Relaxed structures from a DFT study of interstitial Cu near the interface of HfO2/SiO2 on Si(001) (model 2)

They can include metastable forms and reference structures, such as a clean host or a free molecule. Learned potentials proposed many of the starting structures, and made any amorphous part.

A periodic cell (CuH8Hf66O260Si244, charge +1), relaxed in HSE06:
579
Lattice="10.8885 10.8885 0 -10.8885 10.8885 0 -0.2638 -0.329 39.0348" pbc="T T T"
O 7.945 7.95 0.17
O -2.931 7.974 0.203
O 2.725 8.064 0.246
O 2.734 18.959 0.28
O -8.215 13.436 0.359
O 2.676 13.456 0.364
Si 1.643 6.891 0.608
Si -1.868 9.166 0.565
Si 9.001 9.151 0.552
Si -4.043 17.721 0.644
Si 1.643 17.786 0.611
Si -1.924 3.424 0.743
Si -4.043 6.871 0.684
Si 3.835 9.178 0.73
Si 1.587 12.303 0.736
Si -3.526 12.503 0.66
Si 7.342 12.503 0.661
Si -1.908 14.31 0.747
Si -7.045 9.182 0.756
Si -9.314 12.296 0.755
Si -7.124 14.562 0.79
Si 3.751 14.595 0.811
Si -0.116 8.015 1.749
Si -0.126 18.903 1.743
Si -2.862 5.228 1.922
Si -5.417 13.385 1.876
Si 5.462 13.401 1.874
Si -2.858 16.11 1.919
Si -0.12 2.518 1.968
Si 2.634 5.295 2.042
Si 5.364 7.997 2.042
Si 2.672 10.712 2.04
Si 8.083 10.735 2.042
Si -0.107 13.402 1.968
Si -5.521 8.018 2.086
Si -8.22 10.711 2.056
Si -2.795 10.742 2.051
Si 2.614 16.194 2.07
Si -1.424 6.622 3.204
Si -1.427 17.51 3.202
Si 1.219 3.929 3.329
Si 1.217 9.33 3.262
Si -6.795 12.07 3.321
Si 4.092 12.073 3.312
Si -4.194 14.793 3.328
Si 1.21 14.819 3.344
Si 6.692 14.797 3.33
Si 1.207 20.215 3.266
Si 4.027 6.609 3.388
Si -4.191 9.417 3.402
Si 6.689 9.399 3.379
Si -1.366 12.02 3.391
Si 9.514 12.013 3.386
Si 4.02 17.505 3.405
Si -2.773 7.985 4.63
Si -8.222 13.449 4.632
Si 2.665 13.446 4.633
Si -2.78 18.871 4.624
Si -0.117 5.297 4.671
Si 2.605 7.992 4.65
Si -0.047 10.661 4.731
Si -2.79 13.426 4.661
Si 8.095 13.425 4.656
Si -5.526 16.126 4.727
Si 5.36 16.128 4.732
Si -0.129 16.185 4.679
Si 2.597 18.885 4.66
Si -0.052 21.55 4.731
Si -5.539 10.735 4.768
Si 5.347 10.726 4.751
Si -1.456 3.91 6.026
Si -4.142 6.629 6.016
Si 1.267 6.632 6.026
Si -6.932 9.346 6.048
Si 3.959 9.343 6.042
Si -9.563 12.066 6.013
Si 1.327 12.065 6.015
Si -1.462 14.801 6.036
Si -4.143 17.516 6.015
Si 1.261 17.52 6.03
Si -1.44 9.321 6.054
Si -4.146 12.096 6.061
Si 6.74 12.088 6.051
Si -6.901 14.786 6.064
Si 3.986 14.783 6.065
Si -1.446 20.208 6.051
Si -0.06 2.54 7.355
Si -2.807 5.27 7.393
Si 2.624 5.279 7.397
Si -5.537 7.974 7.37
Si -0.077 7.971 7.411
Si 5.352 7.973 7.369
Si -8.255 10.715 7.418
Si -2.804 10.707 7.398
Si 2.635 10.71 7.416
Si 8.081 10.705 7.396
Si -5.509 13.446 7.418
Si -0.061 13.427 7.357
Si 5.379 13.439 7.412
Si -2.812 16.16 7.4
Si 2.622 16.165 7.397
Si -0.083 18.861 7.412
Si 1.273 3.905 8.74
Si -4.175 9.328 8.733
Si 6.713 9.327 8.733
Si -6.87 12.067 8.745
Si -1.43 12.08 8.73
Si 4.019 12.064 8.743
Si 9.458 12.079 8.727
Si 1.272 14.792 8.741
Si -1.447 6.615 8.755
Si 3.993 6.632 8.762
Si 1.27 9.343 8.769
Si -4.157 14.817 8.783
Si 6.734 14.814 8.774
Si -1.45 17.505 8.758
Si 3.992 17.52 8.76
Si 1.267 20.233 8.768
Si -0.103 5.247 10.105
Si -2.812 7.974 10.106
Si 2.64 7.999 10.143
Si -5.524 10.69 10.087
Si -0.129 10.682 10.101
Si 5.364 10.689 10.087
Si -8.226 13.444 10.077
Si 2.663 13.441 10.075
Si -2.748 13.466 10.117
Si 8.142 13.466 10.113
Si -0.104 16.135 10.106
Si -5.535 16.168 10.134
Si 5.355 16.166 10.127
Si -2.815 18.863 10.11
Si 2.639 18.888 10.141
Si -0.131 21.572 10.1
Si 1.23 6.616 11.45
Si -9.624 12.069 11.356
Si -4.125 12.053 11.378
Si 1.265 12.068 11.357
Si 6.765 12.054 11.374
Si 1.23 17.504 11.448
Si -4.159 6.631 11.488
Si -1.491 9.332 11.501
Si -6.868 9.368 11.498
Si 4.021 9.367 11.499
Si -6.874 14.78 11.479
Si 4.016 14.779 11.474
Si -4.16 17.519 11.493
Si -1.491 20.221 11.5
Si -1.413 3.934 11.553
Si -1.414 14.822 11.555
Si 5.449 13.377 12.75
Si 0.023 2.51 12.805
Si 2.603 5.266 12.782
Si -0.147 7.937 12.849
Si -2.856 10.736 12.834
Si 8.033 10.738 12.83
Si -8.304 10.767 12.751
Si 2.585 10.766 12.751
Si -5.441 13.376 12.754
Si 0.023 13.396 12.805
Si 2.604 16.153 12.778
Si -0.147 18.825 12.849
Si -2.839 5.29 12.915
Si -5.466 8.027 12.862
Si 5.419 8.026 12.864
Si -2.839 16.176 12.918
Si 4.001 6.618 14.089
Si 1.26 9.353 14.08
Si -6.919 12.131 14.075
Si -1.397 12.062 14.108
Si 3.972 12.131 14.072
Si 9.492 12.064 14.106
Si 4.003 17.507 14.081
Si 1.26 20.242 14.079
Si 1.378 3.841 14.223
Si -4.156 14.692 14.229
Si 1.38 14.728 14.22
Si 6.734 14.694 14.224
Si -1.545 6.686 14.345
Si -4.226 9.473 14.312
Si 6.663 9.474 14.306
Si -1.543 17.572 14.346
Si -5.927 15.774 15.301
Si 4.963 15.777 15.296
Si -0.348 4.928 15.368
Si -8.082 8.164 15.355
Si 2.805 8.166 15.361
Si -0.236 10.53 15.426
Si -7.495 13.993 15.409
Si 3.397 13.995 15.405
Si -0.346 15.811 15.368
Si -0.238 21.418 15.425
Si -2.504 2.657 15.533
Si -6.016 10.534 15.529
Si 4.877 10.534 15.525
Si -2.505 13.541 15.539
Si -2.605 8.458 15.69
Si 8.282 8.458 15.682
O -1.459 3.855 15.893
O -7.019 9.29 15.889
O 3.871 9.292 15.888
O -1.46 14.741 15.893
O -1.354 9.462 16.001
O -1.357 20.35 15.998
O 2.082 7.477 16.646
H -10.475 11.164 16.604
H 0.416 11.165 16.604
O 2.084 18.351 16.633
H 5.266 5.236 16.718
O 0.428 5.359 16.712
H 5.267 16.128 16.713
O 0.435 16.23 16.713
O -2.827 12.78 16.947
O 8.058 12.783 16.938
O -5.835 11.281 16.978
O 5.062 11.28 16.973
O -7.096 13.588 16.979
O 3.802 13.59 16.974
O -3.311 8.322 17.185
O 7.566 8.324 17.172
Si 1.18 6.486 17.523
Si 1.183 17.366 17.515
Si -6.242 12.565 17.892
Si 4.654 12.564 17.887
O 0.02 7.364 18.222
O 0.02 18.249 18.202
Si -3.281 12.343 18.439
Si 7.613 12.345 18.432
O 2.121 5.635 18.538
O -3.31 10.706 18.517
O 7.585 10.707 18.506
O 2.121 16.524 18.54
Si -3.314 9.095 18.615
Si 7.574 9.098 18.601
O -4.806 12.944 18.587
O 6.086 12.942 18.588
O -7.006 7.432 19.075
O 3.911 7.403 19.083
O -7.297 12.378 19.14
O 3.592 12.368 19.126
O 4.123 9.942 19.394
O -6.746 9.961 19.404
O -2.017 19.466 19.435
O -2.24 2.027 19.549
O -4.578 8.542 19.504
O 6.315 8.548 19.499
O -2.017 8.584 19.46
Si -0.548 7.905 19.615
O -2.254 12.915 19.563
Si -0.55 18.786 19.596
Si 3.067 6.172 19.713
Si 3.062 17.077 19.712
Si -6.151 8.545 19.871
Si 4.743 8.538 19.87
Si -7.254 11.225 20.238
Si 3.622 11.214 20.222
O 4.151 5.139 20.277
O 0.56 8.787 20.321
O 4.171 16.065 20.264
O 0.556 19.67 20.303
O -0.421 3.803 20.579
O -0.922 6.609 20.581
O -0.427 14.677 20.597
O -0.929 17.484 20.556
Si -1.242 2.398 20.805
O -4.111 5.807 20.791
Si -1.252 13.274 20.819
O -4.135 16.68 20.769
O 2.018 6.572 20.914
O 2.008 17.459 20.916
O -0.153 1.16 21.005
O -8.662 10.78 20.962
O 2.216 10.782 20.952
O -0.171 12.028 21.009
Si -5.489 15.987 21.3
Si 5.409 16.01 21.298
O -6.665 8.366 21.419
O 4.235 8.372 21.422
O -6.296 11.58 21.474
O 4.575 11.567 21.463
Hf -2.633 6.729 21.697
Hf 1.966 8.511 21.72
O -5.321 14.445 21.709
O 5.57 14.461 21.683
Hf -2.65 17.608 21.66
Hf 1.95 19.405 21.715
Hf 0.243 5.242 21.824
O -3.902 10.497 21.836
O 6.977 10.489 21.761
Hf 0.226 16.139 21.824
Si -9.873 11.442 21.93
Si 1.01 11.435 21.927
O -2.109 2.449 22.184
O -2.11 13.322 22.206
O -1.808 8.691 22.335
O -1.816 19.559 22.264
Si 5.661 11.115 22.524
O -4.095 7.943 22.638
O 6.797 7.949 22.627
Si -5.249 11.101 22.566
Si 7.654 9.354 22.705
O -10.217 10.022 22.693
O 0.694 10.022 22.714
O -1.7 5.45 22.794
O 5.069 5.746 22.814
O -5.828 5.751 22.813
Si -3.241 9.342 22.765
O -1.728 16.345 22.776
O -9.231 12.475 22.948
O 1.64 12.488 22.932
O 0.584 7.357 22.987
O 0.549 18.248 22.988
O -0.003 3.732 23.085
O 2.039 5.022 23.146
O -0.024 14.648 23.109
O 2.026 15.918 23.149
O -8.001 8.184 23.522
O 2.915 8.186 23.53
O -4.888 12.365 23.535
O 6.03 12.385 23.475
Hf -5.992 7.749 23.633
Hf 4.914 7.735 23.634
Hf -5.505 14.458 23.644
Hf 5.396 14.453 23.618
O -5.62 9.942 23.658
O 5.345 9.977 23.665
Hf -1.78 3.349 23.914
Hf -1.791 14.226 23.933
Hf -0.46 8.842 24.048
Hf -0.533 19.749 24.004
Hf 1.617 3.197 24.143
O 8.033 10.004 24.138
Hf 1.604 14.087 24.135
O -2.956 9.946 24.24
O -3.697 4.001 24.277
O 3.674 13.729 24.332
O -3.704 14.878 24.306
O -7.207 13.727 24.366
Hf 1.971 6.559 24.482
Hf 1.955 17.454 24.474
O -1.906 7.713 24.97
O -1.937 18.61 24.978
O -0.131 2.431 25.224
O 3.827 6.563 25.194
Hf 6.656 11.307 25.241
O -0.135 13.321 25.231
O 3.804 17.486 25.213
O -4.746 7.533 25.282
O 6.141 7.543 25.29
Hf -4.229 11.334 25.3
O -2.624 12.766 25.293
O 8.257 12.766 25.26
O 0.65 5.24 25.377
O 0.639 16.151 25.39
O 0.01 21.154 25.394
O 0.041 10.25 25.455
O 0.678 7.832 25.626
O 0.654 18.743 25.634
O -1.794 4.495 25.918
O -5.663 15.291 25.91
O 5.222 15.299 25.865
O -1.794 15.389 25.937
Hf -0.909 6.346 26.137
O 5.82 12.883 26.15
Hf -0.931 17.247 26.139
O 2.038 3.364 26.166
O -5.055 12.888 26.246
O 2.036 14.255 26.155
Hf -1.099 0.86 26.286
Hf -1.077 11.742 26.321
Hf -3.713 3.621 26.399
Hf -3.342 8.602 26.381
Hf 7.518 8.598 26.42
Hf 3.924 13.683 26.424
Hf -3.715 14.522 26.43
O -5.195 10.062 26.465
O 5.688 10.067 26.451
Hf -6.979 13.664 26.485
O -2.682 10.542 26.62
O 8.191 10.53 26.567
Hf -5.689 6.332 26.763
Hf 5.177 6.328 26.776
Hf 0.223 3.715 27.039
Hf 0.222 14.629 27.04
Hf -9.757 9.416 27.081
O 3.096 8.814 27.235
Hf 1.199 9.434 27.19
O -7.858 8.898 27.322
O -7.557 11.881 27.256
O 3.351 11.918 27.288
O -4.033 5.254 27.532
O -1.883 7.615 27.469
O -1.872 18.53 27.48
O -4.021 16.165 27.556
O -1.159 2.332 27.693
O -1.138 13.23 27.714
O -4.553 7.811 27.822
O 6.315 7.799 27.839
O 0.063 0.054 27.869
O -0.201 5.547 27.887
O 0.077 10.972 27.914
O -0.191 16.482 27.889
Hf 4.472 10.166 28.144
Hf -6.384 10.211 28.159
O 3.837 6.208 28.268
O 7.236 13.707 28.315
O 3.875 14.455 28.331
O 3.842 17.163 28.257
O -3.604 13.756 28.356
O -7.061 14.375 28.391
O 1.115 2.704 28.539
O 0.766 8.002 28.491
O 1.119 13.658 28.555
O 0.779 19.002 28.553
O -4.398 10.175 29.113
O 6.444 10.156 29.075
O 2.324 10.049 29.206
Hf -8.044 12.683 29.224
Hf 2.915 12.847 29.192
Hf -0.956 7.129 29.292
Hf 2.731 7.721 29.287
Hf -8.135 7.761 29.28
O -8.416 10.378 29.344
Hf -0.949 18.07 29.307
O -6.193 11.859 29.362
Hf -0.389 1.388 29.451
Hf -3.727 4.52 29.524
O 4.599 11.759 29.463
Hf -0.341 12.304 29.474
Hf -3.704 15.463 29.54
O 4.461 8.637 29.636
O -6.408 8.67 29.631
Hf -4.24 12.222 29.599
Hf 6.6 12.184 29.593
O 8.612 11.66 29.678
O -2.033 5.487 29.771
Hf -4.456 8.185 29.844
O -2.242 11.714 29.766
O -1.999 16.402 29.809
Hf 6.405 8.179 29.869
Hf 4.11 4.762 30.028
O -4.958 6.07 29.982
O 5.919 6.071 30.011
Hf 4.141 15.724 30.023
O -2.321 8.456 30.094
O -2.339 19.352 30.086
O 5.644 14.124 30.265
O -5.199 14.164 30.309
O 2.704 6.037 30.538
O 1.529 12.177 30.506
O 2.707 16.982 30.517
O -9.487 12.224 30.566
O -0.347 10.479 30.818
O 2.903 14.222 30.825
O -0.348 21.353 30.798
O 2.924 3.236 30.896
O -0.438 2.9 31.048
O -0.164 6.469 31.014
O -0.129 17.414 31.027
O 1.845 8.246 31.113
O -0.37 13.797 31.061
O 1.965 19.224 31.147
Hf 1.672 10.22 31.192
Hf -9.2 10.297 31.253
Hf -2.312 10.291 31.259
Hf 8.561 10.324 31.264
O -3.059 3.849 31.376
O -3.006 14.755 31.413
O 7 12.039 31.525
Hf -1.214 4.757 31.59
O -3.977 12.074 31.564
Hf -1.142 15.679 31.608
O -4.105 9.222 31.686
O 6.792 9.231 31.676
Hf 1.398 13.665 32.042
Hf 1.334 2.764 32.056
O 3.397 10.407 32.1
O -7.427 10.809 32.053
O 4.952 15.677 32.142
O -5.91 15.685 32.204
Hf 1.544 6.558 32.27
Hf 6.137 13.797 32.323
Hf -4.649 13.866 32.311
Hf 1.586 17.497 32.27
O 0.779 4.621 32.51
O 0.824 15.539 32.499
O -5.512 7.453 32.624
O 5.355 7.507 32.623
O 1.16 11.686 32.918
O 4.656 12.567 32.88
O -9.8 11.642 32.962
Si -4.705 8.763 33.131
Si 6.193 8.808 33.134
Si -6.132 6.039 33.182
Si 4.743 6.092 33.182
O -2.013 10.354 33.235
O 8.879 10.379 33.236
O -1.889 5.398 33.315
Si 4.199 11.09 33.306
O -1.846 16.327 33.327
O 3.177 6.275 33.391
Si -6.659 11.129 33.414
O -6.011 12.626 33.435
O 3.192 17.158 33.385
O 0.573 7.612 33.622
O 0.639 18.592 33.614
O -5.63 9.932 33.767
O 5.344 10.027 33.766
O -3.493 8.471 34.17
O 7.414 8.476 34.155
O 6.572 14.239 34.186
O -4.122 14.422 34.157
O 1.58 2.625 34.433
Si 1.679 11.862 34.441
O 1.573 13.557 34.404
O -5.262 5.787 34.504
O 5.625 5.909 34.531
Si -9.271 11.818 34.474
Si -2.33 9.552 34.608
Si 8.564 9.572 34.604
O -7.781 11.234 34.633
O 3.168 11.296 34.583
Si -1.653 5.162 34.88
Si -1.595 16.122 34.895
O -0.71 3.825 35.032
Si 0.037 7.65 35.124
O -0.706 14.763 35.074
Si 0.096 18.612 35.116
Si -4.489 4.558 35.218
O -0.979 8.909 35.246
Cu -6.044 13.501 35.199
Si -4.392 15.621 35.179
O -0.958 19.839 35.235
O -0.77 17.319 35.542
Si 0.776 3.573 35.573
O -0.848 6.369 35.556
O 0.757 11.323 35.638
Si 0.804 14.496 35.569
O -3.015 4.993 35.717
O -10.184 11.3 35.677
O 1.634 4.893 35.789
O -2.977 10.424 35.829
O 7.906 10.422 35.831
O 1.642 15.828 35.787
O -2.97 16.065 35.765
O 1.343 7.537 36.125
O 1.387 18.489 36.127
O -5.43 15.09 36.371
O 5.477 15.149 36.504
Si 1.924 6.162 36.772
Si 1.947 17.096 36.771
O 0.71 2.668 36.905
O 0.738 13.572 36.888
O 3.55 6.125 36.963
Si 0.243 12.03 37.014
O 3.561 17.081 36.967
Si 0.2 1.132 37.05
O -1.355 11.972 37.119
O -1.393 1.09 37.158
Si -2.53 10.871 37.316
Si 8.324 10.865 37.323
Si 4.687 5.119 37.535
Si 4.692 16.072 37.567
O -3.765 11.576 38.124
O 7.092 11.552 38.14
O 1.141 5.875 38.17
O -1.907 9.641 38.186
O 8.961 9.628 38.176
O 1.14 16.806 38.16
O 5.821 5.939 38.329
O -10.039 11.333 38.346
O 0.875 11.346 38.322
H -1.817 3.49 38.394
O 4.003 3.977 38.411
O -5.112 6.045 38.395
H -1.808 14.371 38.394
O 3.949 14.997 38.488
H 4.193 9.446 38.555
H -6.684 9.45 38.581
